First-principles data

Compound	Case	Method	Remark	Result	lab value
Pnma PtSi(101) on Ia-3 Lu2O3(110)	-	r2SCAN+rVV10 with HSE06 band edges	this method failed a lab check: a barrier's change between two metals on one substrate	electron barrier 2.82 eV; hole barrier 2.90 eV	-
Ag(001) bonded to CeO2(111) (fluorite type)	-	r2SCAN+rVV10 with HSE06 band edges	-	electron barrier 0.85 eV	-
Zr3Ir on 4H-SiC(0001)	-	r2SCAN with HSE06 band edges	this method failed its lab check	electron barrier 0.85 eV; hole barrier 2.29 eV	-
a-Pr0.7La0.3O0.91N0.39/GaN stack	-	r2SCAN with hybrid band edges	a learned potential made the glass; this method failed a lab check: barrier for electrons; 4f levels left out	electron barrier 0.372 eV	-
GaSe(0001) [P6_3/mmc] with a cubic LaNi2(111) overlayer	-	r2SCAN+rVV10 with HSE06 band edges	this method failed a lab check: a barrier's change between two metals on one substrate	electron barrier 1.20 eV; hole barrier 0.60 eV	-
Cmcm Y3Ge4(001) on Fm-3m Mg2Ge(111)	-	r2SCAN+rVV10 with HSE06 band edges	this method failed a lab check: a barrier's change between two metals on one substrate	electron barrier 0.21 eV; hole barrier 0.21 eV	-
Ti5Sn3/Ge(110)	-	r2SCAN with HSE06 band edges	this method failed its lab check	electron barrier 0.51 eV; hole barrier 0.15 eV	-
NbB2/3C-SiC(001)	-	r2SCAN with HSE06 band edges	this method failed its lab check	electron barrier 0.49 eV; hole barrier 1.73 eV	-
monoclinic ZnSiO3(010) with an orthorhombic ZrGe2(021) overlayer	-	r2SCAN+rVV10 with HSE06 band edges	this method failed a lab check: a barrier's change between two metals on one substrate	electron barrier 1.47 eV; hole barrier 4.08 eV	-
hexagonal ScAl3C3(0001) with a tetragonal Sn(101) overlayer	-	r2SCAN+rVV10 with HSE06 band edges	this method failed a lab check: a barrier's change between two metals on one substrate	electron barrier 0.33 eV; hole barrier 0.40 eV	-
NiSi2/Si(110), with segregated Be	-	r2SCAN with HSE06 band edges	this method failed its lab check	electron barrier 0.50 eV; hole barrier 0.62 eV	-
Cmc21 MoP2(010) on I-42d MgGeP2(110)	-	r2SCAN+rVV10 with HSE06 band edges	this method failed a lab check: a barrier's change between two metals on one substrate	electron barrier 0.94 eV; hole barrier 1.15 eV	-
monolayer MoS2/Ru(10-10) interface	-	r2SCAN+rVV10 with HSE06 band edges	this method failed a lab check: a barrier's change between two contacts, against spectra	electron barrier 0.822 eV; hole barrier 1.256 eV	-
Sb in place of Ge at the interface of TiGe2(010) on Ge(001)	1.24×10¹⁴ per cm²	hybrid DFT (HSE06)	an idealized interface; the same calculation in r2SCAN failed its lab check	electron barrier 0.52 eV; hole barrier 0.23 eV	-
P63/mmc V2AlC(10-10) on F-43m NbFeSb(110)	-	r2SCAN+rVV10 with HSE06 band edges	this method failed a lab check: a barrier's change between two metals on one substrate	electron barrier 0.69 eV; hole barrier 0.56 eV	-
Cu(111) on ZrO2(−111) (baddeleyite structure)	-	r2SCAN+rVV10 with HSE06 band edges	-	electron barrier 1.63 eV	Cu on ZrO2: Schottky barrier for electrons 3.25 eV (ALD film on (100) Si, internal photoemission)
TiO2(100) [P4_2/mnm] with an orthorhombic BaAg2(112) overlayer	-	r2SCAN+rVV10 with HSE06 band edges	this method failed a lab check: a barrier's change between two metals on one substrate	electron barrier 0.46 eV; hole barrier 2.91 eV	-
cubic Rb2Se(111) with an orthorhombic AuSn4(001) overlayer	-	r2SCAN+rVV10 with HSE06 band edges	this method failed a lab check: a barrier's change between two metals on one substrate	electron barrier 1.02 eV; hole barrier 1.61 eV	-
Pbcn FeAl3Si2(001) on I4/mmm Sr2ZnN2(001)	-	r2SCAN+rVV10 with HSE06 band edges	this method failed a lab check: a barrier's change between two metals on one substrate	electron barrier 0.22 eV; hole barrier 1.40 eV	-
BaSi/Si(111), with segregated Ge	-	r2SCAN with HSE06 band edges	this method failed its lab check	electron barrier 0.57 eV; hole barrier 0.55 eV	-
monolayer SnSe2 on NbSe2	-	r2SCAN+rVV10 with HSE06 band edges	this method failed a lab check: a barrier's change between two contacts, against spectra	electron barrier 0.623 eV; hole barrier 0.812 eV	-
TaC on GaN(0001)	-	r2SCAN with HSE06 band edges	this method failed its lab check	electron barrier 1.07 eV; hole barrier 2.08 eV	-
interstitial chlorine segregated at the NiSi2(110)/Si(110) interface	1.59×10¹⁴/cm²	hybrid DFT (HSE06)	another sort of site lies lower; an idealized interface; the same calculation in r2SCAN failed its lab check	electron barrier 0.60 eV; hole barrier 0.55 eV	-
ScCu2Ga on Ge(001)	-	r2SCAN with HSE06 band edges	this method failed its lab check	electron barrier 0.29 eV; hole barrier 0.36 eV	-
ErPt2/Ge(001)	-	r2SCAN with HSE06 band edges	this method failed its lab check; 4f levels left out	electron barrier 0.46 eV; hole barrier 0.19 eV	-
a-Sc0.6Zr0.4O1.7/GaN stack	-	r2SCAN with hybrid band edges	a learned potential made the glass; this method failed a lab check: barrier for electrons	electron barrier 1.261 eV	-
PtZn/AlGaN2(0001)	-	r2SCAN with HSE06 band edges	this method failed its lab check	electron barrier 1.92 eV; hole barrier 2.27 eV	-
B_Si at the TiSi(111)/Si(001) interface	1.12×10¹⁴/cm²	DFT (r2SCAN)	an idealized interface; this method failed its lab check	electron barrier 0.42 eV; hole barrier 0.36 eV	-
a-Sc0.7Nb0.3O1.8/GaN stack	-	r2SCAN with hybrid band edges	a learned potential made the glass; this method failed a lab check: barrier for electrons	electron barrier 1.217 eV	-
Sb_Si at the NiSi(100)/Si(111) interface	1.3×10¹⁴/cm²	hybrid DFT (HSE06)	an idealized interface; the same calculation in r2SCAN failed its lab check	electron barrier 0.44 eV; hole barrier 0.71 eV	-
Nb3Au2 on 3C-SiC(001)	-	r2SCAN with HSE06 band edges	this method failed its lab check	electron barrier 0.54 eV; hole barrier 1.69 eV	-
a-Zr0.9Hf0.1O2/monolayer MoTe2 stack	-	r2SCAN with hybrid band edges	a learned potential made the glass; this method failed its lab check	electron barrier 1.371 eV; hole barrier 2.832 eV	-